Computed values

With WC, we obtain for a (001) surface slab of Co₃Pd₂ (~8 Å slab cut parallel to {210} of the cubic parent structure, with Ag occupying the outermost Pd sites) a work function of 4.3 eV.

Calculations on Al₂S₃ (space group R-3c) with DFT-PBEsol yield a computed widest gap near the Fermi level of 2.402 eV and a computed gap between filled and empty levels of 2.402 eV. In the lab, Al2S3 (P61) shows a band gap of 4.1 eV.

Calculations on L11 PtAg (10-10) (film thickness 4.1 Å) with EAM (force field) yield a surface energy of 1.9 J/m².

Calculations on Cs₂CdPbBr₆ (space group P4/mmm) with PET-OMat-S (machine-learned potential) yield an energy of mixing from CsPbBr3 and CsCdBr3 in the Pm-3m structure of 0.741 meV/atom.

Calculations on As_{Ga}⁰ in CuPt-type In₀.₅Ga₀.₅As (calculated in a cell of 28 atoms) with DFT-PBE yield a computed widest gap near the Fermi level of 0.323 eV and a computed gap between filled and empty levels of 0.323 eV. When In0.5Ga0.5As (alloy, F-43m) is measured, the band gap is 0.72 eV (polycrystal, 300 K, direct, n = 5e16 to 2.5e18 cm-3, photoconductivity).

With DFT (LDA), we obtain for a two-dimensional crystal of 3R-MoS₂ (1-layer) a computed band gap of 1.8 eV.

Calculations on Cu2In2STeSe2 (space group C2) with PET-MAD-S 1.6 (machine-learned potential) yield a formation energy of -0.5 eV per atom.

Calculations on ordered W₀.₅Mo₀.₅Si₂ (space group P2₁/m) with DFT-PBE yield a bulk modulus of 212 GPa.

Calculations on Sb₂SSeI₂ (space group Pmn2₁) with PBE+D3 yield a computed widest gap near the Fermi level of 1.430 eV and a computed gap between filled and empty levels of 1.430 eV.

Calculations on Ta₂W₃ (010) (space group Fmmm) (film thickness 4.6 Å) with DFT-PBEsol yield a density of states within about 0.2 eV of the Fermi level of 1.268 states/eV per atom.

With DFT-PBE, we obtain for InAlO₃ (11-20) (space group R3c) (film thickness 7.8 Å) a mean distance to the nearest neighbour of 1.912 Å, a distance between the film's outermost nuclei of 7.097 Å and a shortest distance between two atoms of 1.811 Å.

With PET-OMat-S (machine-learned potential), we obtain for InAl4P3As2 (space group Cm) an elastic Debye temperature of 401.1 K.

Calculations on Fe₂PBr (space group P4mm) with PBE+D3(BJ) yield a lowest optical phonon at the zone centre (negative if imaginary) of 115.9 cm⁻¹.

With DFT (LDA), we obtain for rutile HfO₂ (001) (space group P4₂/mnm) (film thickness 8.1 Å) an electron affinity of 2.1 eV. Experimentally, HfO2 (phase not stated) has an electron affinity of 2.7 eV.

Calculations on Zr_{V} in tetragonal LaVO₄ (site fraction 1/6) with DFT (LDA) (remark: doubtful) yield a net spin moment of the cell of 1 μB.

With MACE-MPA-0 (machine-learned potential), we obtain for Cl_{S} in CsLaS₂ (space group R-3m) (site fraction 1/14) a substitution energy of -0.6 eV.

Calculations on V₂CSi (11-20) (space group R-3m) (film thickness 4.3 Å) with DFT-PBE yield a density of states within about 0.2 eV of the Fermi level of 0.561 states/eV per atom.

Calculations on InN (11-20) (film thickness 3.5 Å) with DFT-PBEsol yield a mean distance to the nearest neighbour of 2.051 Å, a distance between the film's outermost nuclei of 1.841 Å and a shortest distance between two atoms of 2.051 Å.

Calculations on Fe₂PtPd (space group Pmmm) with DFT (LDA) yield a volume of 13 Å³ per atom.

Calculations on the (001) surface of rutile MgF2 (space group P42/mnm) (10.8 Å film) with DFT-PBEsol yield an ionization energy of 7.9 eV.

With PBE+D3, we obtain for Mg₂Cd₂Te₃Se (space group C2) a volume of 33 Å³ per atom.

Calculations on PtNi₃ (001) (space group C2/c) (film thickness 3.7 Å) with MEAM (force field) yield a surface energy of 1.9 J/m².

With PBEsol+D3(BJ), we obtain for the (001) surface of Sb2O3 (space group Pccn) (5.4 Å film) (remark: doubtful: it includes the strain energy of another functional's geometry) a surface energy of 1.1 J/m².

Calculations on WMo2C3 (space group P-6m2) with DFT (r2SCAN) yield a density of states within about 0.4 eV of the Fermi level of 0.196 states/eV per atom.

Calculations on CdBiS₂Br (100) (space group C2/m) (film thickness 19.9 Å) with DFT (r2SCAN) yield an electron affinity of 4.1 eV.

Calculations on YCd₄SbSO₃ (space group P4mm) with DFT-PBEsol (remark: doubtful: it includes the strain energy of another functional's geometry) yield an energy of mixing from YCd4SbO4 and YCd4SbS4 in the P4/mmm structure of 49.15 meV/atom.

Calculations on Ga₂ScInO₆ (space group R3) with MACE-MPA-0+D3(BJ) (machine-learned potential) yield a shear modulus (Hill average) of 75.21 GPa, a Young's modulus (Hill average) of 198.6 GPa, a highest zone-centre vibration of the computed cell of 644.1 cm⁻¹, an energy of mixing from GaInO3 and GaScO3 in the R-3 structure of 5.603 meV/atom, a Poisson's ratio (Hill average) of 0.320 and a longitudinal speed of sound in a polycrystal of 6.926 km/s.

Calculations on Mg₂NiZnSn₂ (11-20) (space group R3m) (film thickness 4.4 Å) with DFT-PBEsol yield a work function of 4.0 eV.

Calculations on LiC₆ (10-10) (space group P6/mmm) (film thickness 14.9 Å) with DFT-PBEsol yield a mean distance to the nearest neighbour of 1.524 Å, a distance between the film's outermost nuclei of 13.58 Å and a shortest distance between two atoms of 1.292 Å.

With revPBE, we obtain for CsCl-type LiPd (110) (space group Pm-3m) (film thickness 4.2 Å) a work function of 3.8 eV.

Calculations on BiSbBr₆ (space group C2) with HSE06+D3(BJ) yield a computed smallest direct gap of 2.977 eV.

Calculations on WSiC₂ (010) (space group Pmn2₁) (film thickness 19.9 Å) with DFT (r2SCAN) (remark: doubtful: the cells may differ in a second way, such as a distortion that only some of them made, so their differences needn't come from the stated change) yield a density of states within about 0.2 eV of the Fermi level of 0.621 states/eV per atom.